According to scalar-relativistic PBE0, a two-atom system of uncharged Se and Ru in free space (lowest state found, referenced to the free atoms) (remark: not checked against measurements) has a two-body interaction energy at 0.3 Å separation of 9304.8 eV, a two-body interaction energy at 0.35 Å separation of 6201.0 eV, a two-body interaction energy at 0.4 Å separation of 4335.5 eV, a two-body interaction energy at 0.45 Å separation of 3142.2 eV, a two-body interaction energy at 0.5 Å separation of 2241.9 eV and a two-body interaction energy at 0.6 Å separation of 1197.3 eV. According to r2SCAN meta-GGA, an In atom (neighbours O at 2.12, 2.15, 2.21, 2.27, 2.29 and 2.38 Å; nearest metal In at 3.39 Å; 5.1 Å from the defect) at an O vacancy (charge +1; the missing O was bonded to 2 Ga and 1 Zn; nearest metals Ga at 1.8 Å, Ga at 1.9 Å, Zn at 2.1 Å, Ga at 3.2 Å and In at 3.5 Å) in amorphous multicomponent oxide with In, Ga and Zn cations in a mole ratio of 10:1:1 (remark: not checked against measurements; a learned potential made the glass; it may ionize in a larger cell; this method's Ga and In couplings were 30 to 70% too small in two measured radicals; the isotropic part lacks core polarization; this form is never the stable one in HSE06) has an isotropic hyperfine parameter a for In-115 of 123 MHz, a smallest-magnitude principal value of the ¹¹⁵In hyperfine tensor of 122 MHz, an intermediate-magnitude principal value of the ¹¹⁵In hyperfine tensor of 122 MHz and a largest-magnitude principal value of the ¹¹⁵In hyperfine tensor of 126 MHz. According to DFT (PBEsol), the CsCl-type IrAl(110) / 4 atomic planes of bcc Ta(110) / CsCl-type IrAl(110) junction (lowest layer named first, shared in-plane supercell holding 4:6:4 surface cells, peak strain 3.1%, angle between close-packed rows across the lower interface 16°, across the upper 16°) (remark: the same calculation in r2SCAN missed its lab check; an idealized interface) has an interfacial work of adhesion between Ta and the overlying IrAl of 4.34 J/m². According to harmonic transition-state theory on RPBE//rev-vdW-DF2, the reaction chain-C6* → CCCC* + C2* on Si-terminated IrSi(011) (axes b < a < c) (chain-C6: a chain of bare carbon atoms) has a log₁₀ of the forward rate constant k_f (s⁻¹) at 200 °C of -9.0, a log₁₀ of the forward rate constant k_f (s⁻¹) at 300 °C of -5.1, a log₁₀ of the forward rate constant k_f (s⁻¹) at 400 °C of -2.5 and a log₁₀(k_−1/s⁻¹), reverse step, per site with θ = 1 for each reacting adsorbate, T = 300 °C of 1.1. At the r2SCAN meta-GGA level, hcp-Ru STGB (10-12)[1-210] with Mg solute (one solute per 0.69 nm² of boundary area) (remark: this method missed its lab check) shows a solute binding energy at the most stable site relative to a substitutional site in bulk Ru, negative if bound of -0.59 eV. At the HSE06 hybrid DFT level, Sn on In's site next to a vacancy of Ga in InGaZnO4 (space group P2/m) (Ga and Zn ordered in rows, charge -1, spin 1/2, on the In site with 6 O at a mean 2.19 Å, about C1 symmetry, nucleus: In with 6 O at 2.13 to 2.31 Å, 4.82 Å from the atom with the most spin) (remark: the isotropic part lacks core polarization) shows a smallest-magnitude principal value of the ¹¹⁵In hyperfine tensor of -3.70 MHz, an intermediate-magnitude principal value of the ¹¹⁵In hyperfine tensor of -4.19 MHz and a largest-magnitude principal value of the ¹¹⁵In hyperfine tensor of -4.25 MHz. According to r2SCAN+rVV10, oxygen-doped wurtzite Al0.75Sc0.25N (6.25% of the anion sites) with 2.08% compensating cation vacancies ((0001)-oriented film at 0% biaxial strain, single Al35Sc12N45O3 special quasirandom structure) has a mean basal-plane Born effective charge of Al (⊥ c) of 2.61 e, a mean Z*_zz of Al (z ∥ c) of 2.71 e, a mean basal-plane Born effective charge of Sc (⊥ c) of 3.01 e, a mean Z*_zz of Sc (z ∥ c) of 3.26 e, a mean basal-plane Born effective charge of N (⊥ c) of -2.69 e and a mean Z*_zz of N (z ∥ c) of -2.79 e. At the one-shot HSE06 on r2SCAN+rVV10 orbitals and geometries level, a free-standing (111) film of 5 cation layers cut from monoclinic (P21/c) ZrO2 (with 2 × (O replaced by 2 F) on each face per 49 Å² cell) (remark: not checked against measurements) shows a surface energy (mean of both faces, relative to the crystal and free HF and H2O at 0 K) of -0.04 J/m², an energy with respect to the bulk monoclinic (P21/c) phase and isolated HF and H2O molecules at 0 K of -13.1 meV per cation, an energy of the exchange reaction between the bare film and HF, evolving H2O, per O replaced by 2 F (negative if exothermic) of -1.981 eV and an ionisation potential shift relative to the clean slab (measured from the bulk valence band maximum, averaged over the two faces) of 1.26 eV. At the HSE06 ΔSCF on r2SCAN+rVV10 geometries level, a surface O atom (bonded to 3 Ti; 2.5 Å below the surface's top heavy atom; one of 6 alike) of fluorinated anatase TiO2(101), with 5.2 terminal F and 5.2 bridging F per nm² (remark: its lab check passed, but had no case like this) shows an O 1s core ionization energy (vacuum-level reference, calibrated using one measured peak) of 537.82 eV and a ΔBE(O 1s) vs. the substrate peak of 0.28 eV. At the ωB97M-V/SMD//B3LYP-D4 with 12 explicit outer waters level, [Ni(C2H4N4)(OH)(H2O)4]⁺(aq) (octahedral, triplet, ligand bound by 1 ring N, protonated at ring N; ligand, in any protonation state: 3-amino-1,2,4-triazole) shows a net IAO charge on the outer-sphere waters of 0.21 e. At the r2SCAN on r2SCAN+rVV10 geometries level, a C atom (in C4F5; bonded to 2 C, and to Si of the surface) of reacted hexafluorobutadiene (split into C4F5 (on Si) and F (on Si)) on silicon (100) surface (2×1) whose dimers each carry one hydrogen atom and one OH group, with all the groups on the same side of the row (areal coverage of 0.85 per square nanometer) (remark: other products may be lower) shows a Bader charge on C in the ground state of -0.19 e, a final-state partial charge on C from Bader analysis, including the charge of the core hole of -1.35 e and a core-hole-induced increase in the adsorbate's Bader electron count (overestimates CT) of 0.26. At the LAK + Boltzmann transport with a constant mean free path level, CsCl-type YCd (r²SCAN geometry) (remark: the same calculation in r2SCAN missed its lab check) shows an apparent Hall density at T = 295 K based on the magnitude of the average R_H of 3.83 ×10²² cm⁻³ and a 295 K Hall mobility per nm of MFP of 1.25 cm²/Vs. According to dielectric-dependent range-separated hybrid r2SCAN, a vacancy of W in free-standing monolayer 2H-WSe2 has a most positive thermodynamically stable charge of 1 e and a lowest accessible stable charge state q of -2 e. At the LAK on r2SCAN geometries level, Al-substituted SiGe (F-43m, 1.56% Al occupancy on the Ge site, 3.7×10²⁰ cm⁻³) (long-range-ordered alloy, regularly spaced neutral dopants, constrained to the pristine r2SCAN cell, no SO coupling) (remark: the same calculation in HSE06 missed its lab check) shows a calculated energy gap change of the dopant-free host with an equal number of holes in a homogeneous neutralizing background of 0.007 eV, a conductivity effective mass of the undoped host with an equal hole concentration in jellium of 0.314 mₑ and a bare plasma energy of the undoped host with the same number of holes in jellium of 1.27 eV. According to harmonic transition-state theory on r2SCAN+rVV10//rev-vdW-DF2, the dissociation of adsorbed CH3CH2CH2CH into adsorbed CH3CH2CH2C and H on the Al/Ni-terminated NiAl(110) surface (remark: the same calculation in rev-vdW-DF2 missed its lab check on barriers) has a log₁₀ of the forward rate constant k_f (s⁻¹) at 200 °C of 11.0, a log₁₀ of the forward rate constant k_f (s⁻¹) at 300 °C of 11.5, a log₁₀ of the forward rate constant k_f (s⁻¹) at 400 °C of 11.8 and a log₁₀(k_−1/s⁻¹), reverse step, per site with θ = 1 for each reacting adsorbate, T = 300 °C of 6.9. At the r2SCAN-D4//PBE0-D3(BJ) level, the gas-phase reaction Ge(hmds)2 + H2O → Ge(hmds)(OH) + SiMe3(NHSiMe3) (hmds: bis(trimethylsilyl)amido) (remark: not checked against measurements; the barrier from the reactants' complex may be much higher) shows a single-step enthalpy barrier at 298 K from separated reactants of -2.9 kJ mol⁻¹.